{"formula": "La2PdGa2", "sg": "C2/m", "xc": "r2SCAN meta-GGA", "resistivity times mean free path along worst axis [×10⁻¹⁶ Ω m²]": 49.9}
{"formula": "Mg5Ag4Zn2", "sg": "No. 2", "xc": "r2SCAN meta-GGA", "resistivity times mean free path along worst axis [×10⁻¹⁶ Ω m²]": 14.2}
{"formula": "Nb12Al3Sb", "sg": "No. 47", "xc": "r2SCAN meta-GGA", "resistivity times mean free path along worst axis [×10⁻¹⁶ Ω m²]": 14.5}
{"formula": "Rb3K2BaBr6", "sg": "C2/m", "xc": "r²SCAN+rVV10", "resistivity times mean free path along worst axis [×10⁻¹⁶ Ω m²]": 121}
{"formula": "FeAgGa", "sg": "No. 129", "xc": "r2SCAN meta-GGA", "resistivity times mean free path along worst axis [×10⁻¹⁶ Ω m²]": 15.9, "spin polarisation of current [%]": 55}
{"formula": "La3GaSb", "sg": "P21/m", "xc": "r²SCAN+rVV10", "resistivity times mean free path along worst axis [×10⁻¹⁶ Ω m²]": 87.6, "spin polarisation of current [%]": 42}
{"formula": "CuZnF6", "sg": "No. 163", "xc": "r2SCAN meta-GGA", "resistivity times mean free path along worst axis [×10⁻¹⁶ Ω m²]": 64.8, "spin polarisation of current [%]": 100}
{"formula": "Pd2Cu2Ag3", "sg": "No. 65", "xc": "r2SCAN meta-GGA", "resistivity times mean free path along worst axis [×10⁻¹⁶ Ω m²]": 14.5}
{"formula": "SrMgPt2Ga2", "sg": "No. 164", "xc": "r2SCAN meta-GGA", "resistivity times mean free path along worst axis [×10⁻¹⁶ Ω m²]": 41.8}
{"formula": "LaRu2Zn2C", "sg": "No. 123", "xc": "r2SCAN meta-GGA", "resistivity times mean free path along worst axis [×10⁻¹⁶ Ω m²]": 25.9}
{"formula": "HfMnNi6", "sg": "No. 194", "xc": "r2SCAN meta-GGA", "resistivity times mean free path along worst axis [×10⁻¹⁶ Ω m²]": 14.6, "spin polarisation of current [%]": 40}
{"formula": "Z phase (CrNbN)", "xc": "r2SCAN meta-GGA", "resistivity times mean free path along worst axis [×10⁻¹⁶ Ω m²]": 348}
{"formula": "IrPtZn2", "sg": "P4/mmm", "xc": "r2SCAN meta-GGA", "resistivity times mean free path along worst axis [×10⁻¹⁶ Ω m²]": 14.8}
{"formula": "ordered Y3PtSe1.5S0.5", "sg": "No. 12", "xc": "r2SCAN meta-GGA", "resistivity times mean free path along worst axis [×10⁻¹⁶ Ω m²]": 42.4}
{"formula": "Ca6InAl2", "sg": "Immm", "xc": "r2SCAN meta-GGA", "resistivity times mean free path along worst axis [×10⁻¹⁶ Ω m²]": 71.6, "spin polarisation of current [%]": 16}
{"formula": "ordered Hf0.75Ti0.25P", "sg": "No. 156", "xc": "r2SCAN meta-GGA", "resistivity times mean free path along worst axis [×10⁻¹⁶ Ω m²]": 45.5}
{"formula": "Ca5PuTe6", "sg": "No. 12", "xc": "r²SCAN+rVV10", "resistivity times mean free path along worst axis [×10⁻¹⁶ Ω m²]": 117, "spin polarisation of current [%]": 27}
{"formula": "Pd4CuAl", "sg": "No. 65", "xc": "r2SCAN meta-GGA", "resistivity times mean free path along worst axis [×10⁻¹⁶ Ω m²]": 13.8}
{"formula": "Ca4Ag3Sn", "sg": "No. 25", "xc": "r2SCAN meta-GGA", "resistivity times mean free path along worst axis [×10⁻¹⁶ Ω m²]": 36.2}
{"formula": "La2RhAg2", "sg": "No. 12", "xc": "r2SCAN meta-GGA", "resistivity times mean free path along worst axis [×10⁻¹⁶ Ω m²]": 32.8}
{"formula": "LaAu2Ga2", "sg": "No. 129", "xc": "r2SCAN meta-GGA", "resistivity times mean free path along worst axis [×10⁻¹⁶ Ω m²]": 20.7}
{"formula": "La2Pd5Zn5", "sg": "No. 47", "xc": "r2SCAN meta-GGA", "resistivity times mean free path along worst axis [×10⁻¹⁶ Ω m²]": 20.6}
{"formula": "La2RhZn6", "sg": "P-3m1", "xc": "r2SCAN meta-GGA", "resistivity times mean free path along worst axis [×10⁻¹⁶ Ω m²]": 16.1}
{"formula": "LaZn2Al3", "sg": "C2/m", "xc": "r2SCAN meta-GGA", "resistivity times mean free path along worst axis [×10⁻¹⁶ Ω m²]": 43.0}